* Au4AgSn3 [Pmm2, no. 25], ε_[001] = +1%, uniaxial: TM mean density of states in a window of roughly ±0.2 eV centred on EF 0.396 states/eV per atom
* Nb4ZnGeC2 [P-6m2, no. 187]: r2SCAN mean density of states in a window of roughly ±0.2 eV centred on EF 0.404 states/eV per atom
* Sc2Si [Cmcm, no. 63], lattice fixed to that of Y2Si: LDA mean density of states in a window of roughly ±0.2 eV centred on EF 0.988 states/eV per atom
* Ba2CoSn [R3m]: HSE06 mean density of states in a window of roughly ±0.2 eV centred on EF 0.342 states/eV per atom, spin polarization near the Fermi level -14.47 %, largest single-site spin moment (m_max) 2.026 μB
* ordered Ba0.5Sr0.5CdZn [P-3m1, no. 164]: HSE06 (remark: doubtful) mean density of states in a window of roughly ±0.2 eV centred on EF 0.760 states/eV per atom
* Au3BiSe4 [C2/m, no. 12], lattice fixed to that of Ag3BiSe4: HSE06 mean density of states in a window of roughly ±0.2 eV centred on EF 0.141 states/eV per atom
* Pb5C2Ge3 [Cm]: r2SCAN+rVV10 mean density of states in a window of roughly ±0.2 eV centred on EF 0.126 states/eV per atom
* Nb2TaMo2 [I4/mmm, no. 139]: PBEsol+SOC mean density of states in a window of roughly ±0.2 eV centred on EF 0.792 states/eV per atom